We ran r²SCAN on NaSnSb (P6_3mc) and found that its theoretical energy separation between the highest filled and lowest empty states is 0.123 eV.
When magnesium substituting for gallium (site 3 of 4) in ordered AgGaS1.5Te0.25Se0.25 (P1) (x_Mg = 12.5%) is calculated with r2SCAN0, the theoretical energy separation between the highest filled and lowest empty states is 0.000 eV.
We ran GGA-PBEsol on a neutral Al-on-As antisite in InAlAsP (Pmm2) (32-atom cell) and found that its theoretical energy separation between the highest filled and lowest empty states is 0.000 eV.
When bismuth substituting for sulfur (site 1 of 5) in Cd3Hg3S5Se (P3m1) (x_Bi = 6.67%) is calculated with r²SCAN (remark: doubtful: the moment doesn't fit the electron count, so bands are partly filled on this k-mesh), the theoretical energy separation between the highest filled and lowest empty states is 0.000 eV.
We ran GGA-PBE on Si substituting for As (site 1 of 5) in In4Ga2As5Sb (P3m1) (20% Si) and found that its theoretical energy separation between the highest filled and lowest empty states is 0.000 eV.
We ran HSE on a neutral titanium-site vacancy in ordered Zr0.5Ti0.5O2 (Pmc2_1) (24 atoms per supercell) and found that its theoretical energy separation between the highest filled and lowest empty states is 2.026 eV, its net spin magnetic moment per cell is 2 μB and its maximum site-projected spin moment is 0.933 μB.
We ran PBE+D3 on carbon substituting for nitrogen (next to 4 Ga) in ordered In0.5Ga0.5N (P3m1) (25% C-doped, at a (0001) biaxial strain of +2.4% (ordered structure's axes)) and found that its theoretical energy separation between the highest filled and lowest empty states is 0.000 eV.
When cadmium substituting for indium in InAl2P2As (P3m1) (x_Cd = 25%) is calculated with HSE, the theoretical energy separation between the highest filled and lowest empty states is 0.000 eV.